At the PBEsol level, InGaNSb in R3m shows a frequency of the lowest Γ-point optical mode (negative values denote imaginary frequencies) of 57.03 cm-1. According to PBEsol, a germanium-on-silicon substitution (next to 6 Co, 1 Ru and 6 Si) in Co3RuSi4 in R3 (substitution level 1/16) has a substitution energy of 0.9 eV. In experiments on Ti (P63/mmc), the mean surface energy is 1.7 J/m². At the r2SCAN level, the (0001) surface of α-titanium (slab thickness = 6.9 Å) shows a surface energy σ of 2.3 J/m2. According to vdW-DF, Li substituting for Ni (next to 4 Mn and 8 Ni) in MnFeNi6 in P4/mmm (under -2% of biaxial strain in the (001) plane, 16.7% Li) has a density of states within about 0.4 eV of the Fermi energy of 0.842 states/eV per atom, a spin polarisation in the vicinity of the Fermi level of -39.53 %, a cell spin magnetic moment of 9.237 Bohr magnetons and a maximum local spin moment of 3.570 Bohr magnetons. According to PBE, the (010) surface of FeNiGe2 in Pmn21 (10.9 Å film) (remark: doubtful: it includes the strain energy of another functional's geometry) has a surface energy σ of 2.1 J/m2. At the PBE level, the (11-20) surface of CdHgSSe in R3m (4.3 Å film) shows a surface energy σ of 0.2 J/m2. Measurements on MgO (Fm-3m) find a shear modulus of 128 GPa (cubic, polycrystal, 293 K), a Young's modulus of 310 GPa (ceramic, typical value), a C11 of 297.8 GPa (periclase, single crystal, 298 K), a C12 of 96.5 GPa (rock salt, single crystal, 293 K), a C44 of 155 GPa (cubic, single crystal, 298 K) and a Poisson's ratio of 0.18 (cubic). According to r2SCAN, rocksalt magnesia has a shear modulus (VRH average) of 138.1 GPa, a polycrystalline Young's modulus (Hill) of 326.3 GPa, a C11 of 320.6 GPa, a C12 of 96.14 GPa, a C44 of 158.6 GPa and a ν (Hill average) of 0.182. At the PBE+D3 level, the (11-20) surface of Al2PAs in R3m (9.9 Å film) shows an electron affinity of 4.6 eV. According to LDA, the (11-20) surface of GaAlNP in R3m (5.3 Å film) has a surface energy σ of 1.0 J/m2. At the r2SCAN+D3(BJ)-ATM level, fcc copper shows a density of states within about 0.4 eV of the Fermi energy of 0.319 states/eV per atom. According to r2SCAN, Al3GaSb2As2 in Cmm2 has an E_f of -0.4 eV/atom. As measured, ZnO (P63mc) has an ionisation energy of 7.92 eV. According to MS2, the (001) surface of rocksalt zinc(II) oxide (slab thickness = 8.5 Å) has an E_vac − E_VBM of 5.2 eV. According to r2SCAN, a 2D sheet of ZrPt2Se2S4 has an E_vac − E_VBM of 6.2 eV. According to AM05, the (100) surface of NbMo in Cmmm (slab thickness = 6.4 Å) (remark: doubtful: it includes the strain energy of another functional's geometry) has a surface energy σ of 3.6 J/m2. According to PET-MAD-S 1.6 (machine-learned potential), Hg4Zn4Se3STe4 in Pm has a frequency of the highest optical mode at Γ in the computed cell of 286.4 cm-1 and a formation energy referenced to the R3m phases of HgZnSTe and HgZnSeTe of -2.105 meV atom⁻¹. According to MACE-MPA-0 (machine-learned potential), HoScSb2 in R-3m has a C44 of 52.22 GPa, a ν (Hill average) of 0.243, an isotropic aggregate V_P of 4.109 km s⁻¹, a transverse elastic wave velocity in the polycrystal of 2.393 km s⁻¹ and an elastic Debye temperature θ_D of 262.1 K.